amorphous InGaZnO4, O atom (bonded to 1 In and 2 Ga; 3.82 Å from the defect) at interstitial H (charge +1; as a hydroxyl; nearest metals In at 2.4 Å, Zn at 2.5 Å, Zn at 2.6 Å, In at 2.6 Å and Ga at 2.7 Å)
functional: r2SCAN
remark: not checked against measurements; a learned potential made the glass; without the cell's charged background, about 0.2 eV higher per unit of positive charge; with the core hole its sign may differ
ΔE_B(O 1s, initial state) with respect to the pristine-film O average: 0.12 eV
initial-state O 1s core-level shift (CLS) from the same atom's binding energy in the pristine structure: 0.09 eV